Formula & Symmetry & Theory & Result \\
\hline
La3 Mg1 Sc1 & C2/m, No. 12 & DFT-r2SCAN & elastic modulus c11 33.0 GPa; elastic modulus c12 16.2 GPa; elastic modulus c13 23.9 GPa; elastic modulus c22 42.9 GPa; elastic modulus c23 7.1 GPa; elastic modulus c33 58.7 GPa \\
B2 Cr1 Ru5 Ta2 & P4/mbm, No. 127 & DFT-r2SCAN & elastic modulus c11 495 GPa; elastic modulus c12 205 GPa; elastic modulus c13 176 GPa; elastic modulus c33 466 GPa; elastic modulus c44 164 GPa; elastic modulus c66 166 GPa \\